glassy InGaZnO4, O atom (neighbours Zn at 1.97 Å (which has 5 O), Zn at 2.00 Å (4 O), Zn at 2.05 Å (4 O), In at 2.07 Å (5 O); 2.44 Å from the defect) at interstitial H (charge -1; as H on metal; nearest metals Zn at 1.6 Å, Zn at 1.8 Å, In at 2.7 Å, In at 2.7 Å and Zn at 3.2 Å); r2SCAN ΔSCF (remark: not checked against measurements; a learned potential made the glass; usually not the lowest form at this charge; includes a lasting rearrangement of the glass; without the cell's charged background, about 0.2 eV higher per unit of positive charge); O 1s chemical shift in binding energy, referenced to the average of all O sites in the defect-free film -0.90 eV